r2SCAN predicts that monoclinic Co1 Ga1 Y3 (C2/m, no. 12) has an E_form of -0.28 eV per atom. r2SCAN gives tetragonal Ga3 Ni4 Ti1 (P4/mmm, no. 123) an E_form of -0.44 eV per atom. r2SCAN predicts that orthorhombic Au1 Pd4 V1 (Pmmm, no. 47) has an E_form of -0.21 eV per atom. r²SCAN+rVV10 gives rhombohedral Br2 H1 Pu1 (R3m, no. 160) an E_form of -1.55 eV per atom.